Calculated properties

[RPBE//rev-vdW-DF2] reaction Ru(cymene)(tmm)* → Ru(cyclo[C(C(CH3)2)CHCHC(CH3)CHCH])(tmm)* + H* on Ru(0001) precovered with 7.5 O per nm², 1.59 nm² cell, cymene: p-cymene, tmm: trimethylenemethane (remark: the barrier may be too high, as the path starts above the reactants' lowest state): change in transition-state energy from the clean surface, with both energies relative to the gas = 1.42 eV
[rev-vdW-DF2] surface step SiH3CH3* → CH3* + SiH3* on Si-terminated tetragonal MoSi2(112) with a preadsorbed I coverage of 5.6 nm⁻², A = 1.24 nm² (remark: this method missed its lab check on clean surfaces' barriers; the barrier may be far too high, as the path may not begin at the reactant's lowest pose; the surface itself rearranges; the layer rearranges into a higher form than its reference, and a lower one may exist; the search may have missed a lower arrangement of the layer; the clean surface was searched harder than the layer; it binds differently on the clean surface): change in transition-state energy from the clean surface, with both energies relative to the gas = 1.00 eV
[optB88-vdW//rev-vdW-DF2] the reaction N2O* → NO* + N* on Ir(111) precovered with 1.9 (EtCp) per nm², 1.61 nm² cell (remark: the same calculation in rev-vdW-DF2 missed its lab check on clean surfaces' barriers; the clean surface's cell may differ in width): change in transition-state energy from the clean surface, with both energies relative to the gas = -0.03 eV
[RPBE//rev-vdW-DF2] MoOCl4(ads) → MoCl4(ads) + O(ads) on Mo(321) at a Cl precoverage of 7.2 nm⁻², A = 1.11 nm² (remark: the layer rearranges into a higher form than its reference, and a lower one may exist; the clean surface's value is doubtful; further bonds break past the saddle): change in transition-state energy from the clean surface, with both energies relative to the gas = 5.36 eV
[RPBE//rev-vdW-DF2] reaction CH3OH* → CH3* + OH* on Rh(211) precovered with 1.7 hfac per nm², 1.78 nm² cell, hfac: hexafluoroacetylacetonate (remark: the layer has a lower arrangement that the search missed; the search may have missed a lower arrangement of the layer; the clean surface's cell may differ in width): change in transition-state energy from the clean surface, with both energies relative to the gas = -0.30 eV
[optB88-vdW//rev-vdW-DF2] reaction Si2H6* + F* → SiH3SiH2* + HF* on Si-terminated tetragonal WSi2(112) precovered with 14.5 F per nm², A = 1.24 nm² (remark: the same calculation in rev-vdW-DF2 missed its lab check on clean surfaces' barriers; the layer has a lower arrangement that the search missed; the surface itself rearranges; the layer rearranges into a higher form than its reference, and a lower one may exist; may include a further rebuilding of the surface): change in transition-state energy from the clean surface, with both energies relative to the gas = 1.90 eV
[r2SCAN+rVV10//rev-vdW-DF2] reaction Si2H6* → 2 SiH3* on Si-terminated IrSi(011) (axes b < a < c) precovered with 7.6 Si per nm², A = 1.57 nm² (remark: the same calculation in rev-vdW-DF2 missed its lab check on clean surfaces' barriers; it binds differently on the clean surface; the clean surface's value is doubtful): change in transition-state energy from the clean surface, with both energies relative to the gas = 0.24 eV
[RPBE//rev-vdW-DF2] reaction Al(CH3)* → Al* + CH3* on Al-terminated γ-TiAl(110) precovered with 11.0 C per nm², A = 1.37 nm² (remark: the layer has a lower arrangement that the search missed; the saddle has no imaginary mode on a rigid slab; the surface itself rearranges; counts from the reactant's rearranged layer; may include a further rebuilding of the surface): change in transition-state energy from the clean surface, with both energies relative to the gas = -0.66 eV
[optB88-vdW//rev-vdW-DF2] N(CH3)2(a) → CH3NCH2(a) + H(a) on Si-terminated NbSi2(10-12) predosed to a coverage of 5.9 C atoms/nm², A = 1.53 nm² (remark: the same calculation in rev-vdW-DF2 missed its lab check on clean surfaces' barriers; the layer has a lower arrangement that the search missed; the surface itself rearranges; counts from the reactant's rearranged layer; the top may be too high, as its layer is in a higher form than the reactant's; the search may have missed a lower arrangement of the layer; the layer is metastable; a lower path, on which other bonds change too, may exist; the barrier may be too low, as DFT didn't follow the whole path): change in transition-state energy from the clean surface, with both energies relative to the gas = 0.52 eV
[optB88-vdW//rev-vdW-DF2] reaction CHCCH* → CHC* + CH* on the Ni/Si termination of NiSi(111) precovered by O at 13.0 per nm², A = 1.16 nm² (remark: the same calculation in rev-vdW-DF2 missed its lab check on clean surfaces' barriers; the layer has a lower arrangement that the search missed; the barrier may be too high, as the path starts above the reactants' lowest state; the surface itself rearranges; counts from the reactant's rearranged layer; the top may be too high, as its layer is in a higher form than the reactant's; may include a further rebuilding of the surface): change in transition-state energy from the clean surface, with both energies relative to the gas = 0.58 eV
[r2SCAN+rVV10//rev-vdW-DF2] SiH3Cl(a) → SiH2Cl(a) + H(a) on Si-terminated TaSi2(10-12) predosed to a coverage of 7.9 Br atoms/nm², A = 1.53 nm² (remark: the same calculation in rev-vdW-DF2 missed its lab check on clean surfaces' barriers; the layer has a lower arrangement that the search missed; the surface itself rearranges; may include a further rebuilding of the surface; it binds differently on the clean surface): change in transition-state energy from the clean surface, with both energies relative to the gas = 1.81 eV